Calculated properties

- NiCo3Mo2 (P-6m2, #187): r2SCAN meta-GGA density of electronic states g(E) within roughly 0.2 eV on either side of the Fermi level 0.933 states/eV per atom, electron spin polarization in an energy window around EF -34.67 %, maximum site-projected spin moment 1.662 μ_B
- BiLi2SbSe4 (P2/m, #10): DFT (PBEsol) average volume per atom 22.9 A^3/atom
- CuPt2Ir (Pmmm, #47): r2SCAN meta-GGA (remark: without LO-TO splitting) highest phonon wavenumber at q = 0 (without LO–TO splitting) 199 cm⁻¹
- La3As2Te (Immm, #71): HISS density of electronic states g(E) within roughly 0.2 eV on either side of the Fermi level 0.259 states/eV per atom